Computed values

HfNb4N5 (space group I4/m, No. 87) by SevenNet-l3i5 (machine-learned potential) → enthalpy of formation -1.13 eV atom⁻¹
Sn2Te3 (space group Pnma, No. 62) by r2SCAN+rVV10 → cell length a 9.218 Å, b lattice parameter 4.311 Å, unit-cell edge length c 16.49 Å, calculated density 6.288 g/cm^3, average nearest-neighbor distance ⟨dNN⟩ 2.952 Å, mean interlayer distance 8.243 Å